Computed values

At the r2SCAN+rVV10 level, an isolated slab with 6 metal-atom layers built from bulk antipolar Pbca Hf0.5Zr0.5O2 in the (100) orientation (cations ordered in alternating Hf and Zr planes, 1 HF added to each face of the 27 Å² surface cell, Miller indices for a 10.0 × 5.2 × 5.1 Å cell) (remark: not checked against measurements) shows a cation layer 1 effective coordination number (layers numbered from the surface, mean of top and bottom) of 5.9, a cation layer 2 effective coordination number (layers numbered from the surface, mean of top and bottom) of 6.8 and a cation layer 3 effective coordination number (layers numbered from the surface, mean of top and bottom) of 6.9.